compound & system & functional & remark & result \\
\hline
vacant O site near the boundary between non-crystalline HfO$_2$ and non-crystalline SiO$_2$ & a-SiO$_2$ side, 3.1 Å from interface 1, site with 2 Si nearest neighbors & HSE06 & one site in one model; this method missed its lab check; includes rebonding & unrelaxed trap level (-1 → 0, initial-state geometry) above the valence band top of amorphous HfO$_2$ 3.22 eV; relaxation energy after the vertical transition from charge -1 to 0 1.77 eV; 1D configuration coordinate offset ΔQ, charge states 0/-1 8.3 amu^½ Å \\
isolated Ag adatom at a close-packed step edge of Mo(110) & - & transition-state theory on PBEsol with r2SCAN+rVV10's prefactor & the same calculation in r2SCAN+rVV10 missed its lab check on barriers & rate constant k(25 °C) per path for hops along the step's lower edge 2e+08 s⁻¹; rate constant k(100 °C) per path for hops along the step's lower edge 1.2e+09 s⁻¹; rate constant k(250 °C) per path for hops along the step's lower edge 8.6e+09 s⁻¹; rate constant k(400 °C) per path for hops along the step's lower edge 2.6e+10 s⁻¹ \\